Simulation summary

Mo2MnGaN [No. 123]
functional: DFT-r2SCAN
Mo 4d contribution to N(E_F) in states per eV per Mo atom: 0.89
Mn 3d contribution to N(E_F) in states per eV per Mn atom: 0.46
Ga 4s contribution to N(E_F) in states per eV per Ga atom: 0.018
Ga 4p contribution to N(E_F) in states per eV per Ga atom: 0.16
N 2p contribution to N(E_F) in states per eV per N atom: 0.048

In2Ta2NbSe6 [No. 155]
functional: DFT-r2SCAN
ε_2^inter(3 eV): 11
ε_2^inter(5 eV): 9.8